DFT results

| Crystal | System | Method | Remark | Isotropic ¹⁷O hyperfine coupling a [MHz] | Axial ¹⁷O hyperfine coupling b (A∥ = a + 2b) [MHz] | Quadrupole coupling eQVzz/h of ¹⁷O [MHz] | Net spin on the atom (in its Voronoi cell) [electrons] |
|---|---|---|---|---|---|---|---|
| monoclinic hafnium oxide | calcium-on-hafnium substitution (Ca_Hf), charge -1, spin 1/2, about C1 symmetry, nucleus: O with 2 Hf at 2.09 to 2.20 Å and 1 Ca at 2.28 Å, with the most spin | DD-PBE0 on HSE06 geometries | this charge is never the stable one | -39.9 | -122 | -14.8 | 0.826 |
| alpha-alumina | osmium-on-aluminum substitution (Os_Al), charge 0, spin 1/2, about C3 symmetry, nucleus: O with 3 Al at 1.84 to 2.03 Å and 1 Os at 2.04 Å, 2.04 Å from the atom with the most spin, mean of 3 alike | PBEsol on HSE06 geometries | - | -1.87 | -4.85 | 2.97 | 0.033 |
| m-zirconia | germanium-niobium pair (Ge_Zr–Nb_Zr), charge -2, spin 1/2, about C1 symmetry, nucleus: O with 3 Zr at 2.12 to 2.31 Å, 1 Nb at 2.18 Å and 1 O at 2.42 Å, 2.18 Å from the atom with the most spin | PBEsol on HSE06 geometries | - | 0.86 | -3.60 | -1.35 | 0.035 |